## Ta (Im-3m), W on Ta's site
LAK + defect scattering theory results
residual resistivity per atomic percent in the dilute limit: 0.714 μΩ cm per at.%